Calculated properties

Calculations on CsRbPtH4 (cesium rubidium platinum hydride) (I-4m2) with PBEsol yield an elastic constant C33 of 29.72 GPa, an elastic constant C44 of 6.49 GPa, a Poisson's ratio (Hill average) of 0.323, a longitudinal speed of sound in a polycrystal of 2.205 km/s, a transverse speed of sound in a polycrystal of 1.128 km/s and an elastic Debye temperature of 134.5 K.
With r²SCAN+D3(BJ), we obtain for boron monosulfide (P-3m1) an elastic constant C33 of 35.57 GPa, an elastic constant C44 of 6.68 GPa and a Poisson's ratio (Hill average) of 0.208.
With PBEsol, we obtain for UMo4C4 (uranium molybdenum carbide) (I4/m) an elastic constant C33 of 415.9 GPa, an elastic constant C44 of 150.2 GPa, a Poisson's ratio (Hill average) of 0.278, a longitudinal speed of sound in a polycrystal of 6.353 km/s, a transverse speed of sound in a polycrystal of 3.526 km/s and an elastic Debye temperature of 512.7 K.
With PBEsol, we obtain for the Hf-Zr-Pt-Pd compound Hf3Zr3PtPd (R3) an elastic constant C33 of 168.2 GPa, an elastic constant C44 of 51.81 GPa, a Poisson's ratio (Hill average) of 0.389, a longitudinal speed of sound in a polycrystal of 3.946 km/s, a transverse speed of sound in a polycrystal of 1.685 km/s and an elastic Debye temperature of 211.1 K.